Experiment gives TiN (Fm-3m) a C44 of 163 GPa (cubic), a Poisson's ratio of 0.25, a longitudinal speed of sound of 9.4 km/s (Brillouin scattering), a transverse speed of sound of 5.72 km/s (Brillouin scattering) and a Debye temperature of 636 K (B1, calorimetric, computed per mole of metal atoms only, low-temperature specific heat). When rock-salt titanium nitride [Fm-3m] is calculated with DFT (LDA), the c<sub>44</sub> is 180.0 GPa, the polycrystalline Poisson's ratio ν (Hill average) is 0.228, the longitudinal sound velocity v<sub>l</sub> (polycrystalline) is 10.46 km s⁻¹, the v<sub>t</sub> (polycrystal) is 6.206 km s⁻¹ and the Debye temperature Θ<sub>D</sub> from the average sound velocity is 978.3 K. When Cd4Mg2SeS5 [P3m1] is calculated with MACE-MPA-0+D3(BJ) (machine-learned potential), the c<sub>44</sub> is 10.73 GPa, the polycrystalline Poisson's ratio ν (Hill average) is 0.390, the longitudinal sound velocity v<sub>l</sub> (polycrystalline) is 4.223 km s⁻¹, the v<sub>t</sub> (polycrystal) is 1.794 km s⁻¹ and the Debye temperature Θ<sub>D</sub> from the average sound velocity is 206.9 K. When LaO<sub>2</sub>STi [P4/mmm] is calculated with MACE-MPA-0 (machine-learned potential), the c<sub>44</sub> is 26.18 GPa, the polycrystalline Poisson's ratio ν (Hill average) is 0.342, the longitudinal sound velocity v<sub>l</sub> (polycrystalline) is 6.338 km s⁻¹, the v<sub>t</sub> (polycrystal) is 3.107 km s⁻¹ and the Debye temperature Θ<sub>D</sub> from the average sound velocity is 419.9 K. We ran DFT-PBEsol on Na2InAl [F-43m] and found that its c<sub>44</sub> is 22.88 GPa, its polycrystalline Poisson's ratio ν (Hill average) is 0.258, its longitudinal sound velocity v<sub>l</sub> (polycrystalline) is 3.899 km s⁻¹, its v<sub>t</sub> (polycrystal) is 2.226 km s⁻¹ and its Debye temperature Θ<sub>D</sub> from the average sound velocity is 261.3 K. We ran CHGNet 0.3.0 (machine-learned potential) on O<sub>12</sub>Pb<sub>3</sub>Sn<sub>3</sub>W [R3] and found that its c<sub>44</sub> is 40.64 GPa, its polycrystalline Poisson's ratio ν (Hill average) is 0.315, its longitudinal sound velocity v<sub>l</sub> (polycrystalline) is 4.210 km s⁻¹, its v<sub>t</sub> (polycrystal) is 2.190 km s⁻¹ and its Debye temperature Θ<sub>D</sub> from the average sound velocity is 299.9 K. We ran SevenNet-0+D3(BJ) (machine-learned potential) on AlCr<sub>2</sub>O<sub>6</sub>V [R3] (remark: not the ground state) and found that its c<sub>44</sub> is 63.48 GPa. When cubic O<sub>3</sub>SrV [Pm-3m] (at 12 GPa) is calculated with DFT-PBE, the c<sub>44</sub> is 127.7 GPa, the polycrystalline Poisson's ratio ν (Hill average) is 0.262, the longitudinal sound velocity v<sub>l</sub> (polycrystalline) is 8.465 km s⁻¹, the v<sub>t</sub> (polycrystal) is 4.806 km s⁻¹ and the Debye temperature Θ<sub>D</sub> from the average sound velocity is 718.6 K. We ran MACE-MPA-0 (machine-learned potential) on Cu5NiO8 [R-3m] and found that its c<sub>44</sub> is 32.73 GPa, its polycrystalline Poisson's ratio ν (Hill average) is 0.388, its longitudinal sound velocity v<sub>l</sub> (polycrystalline) is 5.943 km s⁻¹, its v<sub>t</sub> (polycrystal) is 2.539 km s⁻¹ and its Debye temperature Θ<sub>D</sub> from the average sound velocity is 393.4 K. In experiments on Pd (Fm-3m), the C44 is 72 GPa (fcc, 300 K), the Poisson's ratio is 0.39 (fcc, 298 K, annealed), the longitudinal speed of sound is 4372 m/s (polycrystal, 293 K), the transverse speed of sound is 1900 m/s (fcc) and the Debye temperature is 275 K (fcc, calorimetric, approximate). We ran DFT-PBEsol on fcc palladium and found that its c<sub>44</sub> is 77.51 GPa, its polycrystalline Poisson's ratio ν (Hill average) is 0.379, its longitudinal sound velocity v<sub>l</sub> (polycrystalline) is 4.774 km s⁻¹, its v<sub>t</sub> (polycrystal) is 2.106 km s⁻¹ and its Debye temperature Θ<sub>D</sub> from the average sound velocity is 290.1 K. We ran PET-MAD-S 1.6 (machine-learned potential) on Au<sub>4</sub>IN [I-4m2] and found that its c<sub>44</sub> is 18.76 GPa, its polycrystalline Poisson's ratio ν (Hill average) is 0.402, its longitudinal sound velocity v<sub>l</sub> (polycrystalline) is 3.002 km s⁻¹, its v<sub>t</sub> (polycrystal) is 1.216 km s⁻¹ and its Debye temperature Θ<sub>D</sub> from the average sound velocity is 151.0 K. We ran PET-OMat-S (machine-learned potential) on D023 titanium trialuminide and found that its c<sub>44</sub> is 72.90 GPa, its polycrystalline Poisson's ratio ν (Hill average) is 0.214, its longitudinal sound velocity v<sub>l</sub> (polycrystalline) is 7.589 km s⁻¹, its v<sub>t</sub> (polycrystal) is 4.577 km s⁻¹ and its Debye temperature Θ<sub>D</sub> from the average sound velocity is 600.4 K. When STe<sub>2</sub>Zn<sub>3</sub> [I-4m2] is calculated with MACE-MPA-0 (machine-learned potential), the c<sub>44</sub> is 28.98 GPa, the polycrystalline Poisson's ratio ν (Hill average) is 0.308, the longitudinal sound velocity v<sub>l</sub> (polycrystalline) is 3.889 km s⁻¹, the v<sub>t</sub> (polycrystal) is 2.048 km s⁻¹ and the Debye temperature Θ<sub>D</sub> from the average sound velocity is 228.5 K.